Computed values

Formula; Space group; Case; Functional; N(E) within ~0.2 eV of E_F [states/eV per atom]
Ti2BiSb3; Fmm2; (001) in-plane biaxial strain of +0.5%; r2SCAN+rVV10; 0.308
Hf2OCl5; I4/mmm; -; r²SCAN; 0.321